[HSE] In2Ga3Al3P8 (Pm), Zn_{In} center (site 1 of 2), substitution level 1/4: substitution energy E_sub = 0.88 eV
[BEEF-vdW] Rb2MnSe2 (Ibam), Fe_{Mn} center, substitution level 1/6 (remark: not the ground state; doubtful): calculated largest spacing between adjacent energy levels near the Fermi level = 0.626 eV
[r²SCAN] TiHfCN (Pmm2), Bi_{Ti} center (next to 2 C and 4 N), substitution level 1/8: electronic density of states near the Fermi level (within about 0.4 eV) = 0.242 states/eV per atom
[LDA+SOC] Pt2Si3 (P63/mmc), Rh_{Pt} center, 6.25% Rh-doped: electronic density of states near the Fermi level (within about 0.4 eV) = 0.290 states/eV per atom
[r2SCAN+D3(BJ)-ATM] InGa2Al4N7 (R3m), V_{Al}× center (site 4 of 4), supercell of 42 atoms (remark: doubtful: the moment doesn't fit the electron count, so bands are partly filled on this k-mesh): net magnetic moment of the simulation cell (spin only) = 2.75 μB, maximum local spin moment = 0.650 μB
[r²SCAN] Mo2NiAl9 (P1), V_{Al}× center (site 1 of 5), 36-atom supercell, referenced to the pure elements: formation energy = 1.69 eV
[mTASK] Ga2B4As3Sb3 (P3m1), Be_{B} center (site 3 of 4), substitution level 1/12: calculated largest spacing between adjacent energy levels near the Fermi level = 0.275 eV, calculated HOMO-LUMO gap = 0.000 eV
[HSE12s] MgZn2O3(10-10) surface (P-3m1), film thickness 5.2 Å: ionization energy = 6.05 eV
[GGA-PBEsol] Ba2MgAg3Sn4 (P-4m2), V_{Ag}× center (5-fold site), supercell of 30 atoms: electronic density of states near the Fermi level (within about 0.4 eV) = 0.467 states/eV per atom
[GGA-PBEsol] TiVSi4 (C2/m), neutral V vacancy, 36-atom cell (remark: doubtful: it relaxed to a cell whose proportions differ from the given one's by over 8%): electronic density of states near the Fermi level (within about 0.4 eV) = 0.397 states/eV per atom
[r2SCAN+D3(BJ)] hcp barium metal(0001) surface (P63/mmc), film thickness 3.6 Å: electronic density of states near the Fermi level (within about 0.2 eV) = 4.726 states/eV per atom
[LDA] ZnSbN (Cm) (remark: doubtful: the average over energy may be far from the value at the Fermi level itself, and can even change the other way): electronic density of states near the Fermi level (within about 0.4 eV) = 0.194 states/eV per atom